We ran PBEsol + Landauer transport on Ti at the Σ7 (111) twist grain boundary in fcc Cu (substituting for Cu, 2.58 solute atoms per nm²) (remark: the same calculation in r2SCAN missed its lab check on pure metals' clean boundaries; the solute changed the boundary's structure; may not be converged) and found that its ΔRA relative to the clean boundary is 0.333 fΩ m², its area-specific resistance is 0.439 fΩ m², its mean reflection coefficient for electrons is 32.8 % and its Landauer conductance per unit area is 0.7481 ×10¹⁵ S/m².
When the bcc W Σ5 (310)[001] symmetrical tilt grain boundary containing Si (interstitial, 3.15 solute atoms per nm²) is calculated with r²SCAN + Landauer transport (remark: this method missed its lab check on pure metals' clean boundaries; the solute changed the boundary's structure; the functionals differ widely on the added resistance; may not be converged), the ΔRA relative to the clean boundary is -0.1 fΩ m², the area-specific resistance is 1.03 fΩ m², the mean reflection coefficient for electrons is 47.4 % and the Landauer conductance per unit area is 0.4580 ×10¹⁵ S/m².
When substitutional Si on the Al site at the Σ5(210)[001] symmetric tilt grain boundary of CsCl-type NiAl (1.36 solute atoms per nm²) is calculated with LAK + Landauer transport (remark: the same calculation in r2SCAN missed its lab check on pure metals' clean boundaries; may not be converged), the ΔRA relative to the clean boundary is 0.035 fΩ m², the area-specific resistance is 0.887 fΩ m², the mean reflection coefficient for electrons is 47.4 % and the Landauer conductance per unit area is 0.5341 ×10¹⁵ S/m².
We ran LAK + Landauer transport on Sn substituting for Cu at the (112)[1-10] symmetric tilt grain boundary in θ-CuAl2 (1.21 solute atoms per nm²) (remark: the same calculation in r2SCAN missed its lab check on pure metals' clean boundaries; may include another fault beside the boundary; a lower structure may exist; may not be converged) and found that its ΔRA relative to the clean boundary is 0.066 fΩ m², its area-specific resistance is 0.678 fΩ m², its mean reflection coefficient for electrons is 39.8 % and its Landauer conductance per unit area is 0.5866 ×10¹⁵ S/m².
We ran PBEsol + Landauer transport on Mo at the Σ9 (221)[1-10] symmetric tilt grain boundary in fcc Ir (substituting for Ir, 2.25 solute atoms per nm²) (remark: the same calculation in r2SCAN missed its lab check on pure metals' clean boundaries; may not be converged) and found that its ΔRA relative to the clean boundary is 0.107 fΩ m², its area-specific resistance is 0.717 fΩ m², its mean reflection coefficient for electrons is 58.6 % and its Landauer conductance per unit area is 0.8180 ×10¹⁵ S/m².
We ran LAK + Landauer transport on Zn at the (11-21)[1-100] symmetric tilt grain boundary in hcp Ru (substituting for Ru, 2.39 solute atoms per nm²) (remark: the same calculation in r2SCAN missed its lab check on pure metals' clean boundaries; may not be converged) and found that its ΔRA relative to the clean boundary is 0.121 fΩ m², its area-specific resistance is 0.519 fΩ m², its mean reflection coefficient for electrons is 44.9 % and its Landauer conductance per unit area is 0.8658 ×10¹⁵ S/m².